Simulation summary

compound & symmetry & system & theory & remark & result \\
\hline
MgGa2TiO6 & R3, no. 146 & - & r2SCAN & signs depend on the cell's orientation & r33 -4.58 pm/V; r11 -3.69 pm/V; r13 -0.98 pm/V; r22 0.60 pm/V; r51 -0.37 pm/V; r41 -0.27 pm/V \\
CuAlCl4 & Pna21, no. 33 & - & r²SCAN+rVV10 and r²SCAN & - & elastic constant C11 31.5 GPa; elastic constant C12 12.6 GPa; elastic constant C13 7.5 GPa; elastic constant C22 21.5 GPa; elastic constant C23 7.9 GPa; elastic constant C33 39.1 GPa \\
A15 Mo3Ge & - & - & r2SCAN & - & average linear TEC at T = 100 K 3.7 ppm/°C; average linear TEC at T = 200 K 5.8 ppm/°C; average linear TEC at T = 300 K 6.4 ppm/°C; average linear TEC at T = 400 K 6.7 ppm/°C; average linear TEC at T = 500 K 6.8 ppm/°C; average linear TEC at T = 700 K 6.9 ppm/°C \\
Rb2LiDyBr6 & Fm-3m, no. 225 & n-type carriers & HSE06 & - & Seebeck coefficient at 600 K and a carrier concentration of 1e+18 cm⁻³ -748 μV/K; Seebeck coefficient at 600 K and a carrier concentration of 1e+19 cm⁻³ -550 μV/K; Seebeck coefficient at 600 K and a carrier concentration of 1e+20 cm⁻³ -353 μV/K; Seebeck coefficient at 600 K and a carrier concentration of 1e+21 cm⁻³ -169 μV/K \\
alpha-alane (AlH3) & - & holes & HSE06 with spin–orbit coupling & - & Seebeck coefficient at 900 K and a carrier concentration of 1e+18 cm⁻³ 888 μV/K; Seebeck coefficient at 900 K and a carrier concentration of 1e+19 cm⁻³ 690 μV/K; Seebeck coefficient at 900 K and a carrier concentration of 1e+20 cm⁻³ 491 μV/K; Seebeck coefficient at 900 K and a carrier concentration of 1e+21 cm⁻³ 291 μV/K \\
CaPdPb & P-62m, no. 189 & - & PBEsol with spin–orbit coupling & - & ωp (E ∥ a) 3.0 eV; c-axis plasma frequency 3.2 eV \\
Li2VSiO5 & P4/nmm & - & HSE06 & - & electronic part of the relative permittivity (εel) 3.19; optical refractive index 1.78; birefringence 0.044; reflectivity below the band gap 0.079; αe 9.01 Å³ per formula unit \\
ordered HgGe0.5Si0.5As2 & I-4, no. 82 & temp. 300 K & r²SCAN+rVV10 & - & phonon frequency below which 50% of the heat is carried 35 cm-1; phonon frequency below which 90% of the heat is carried 105 cm-1 \\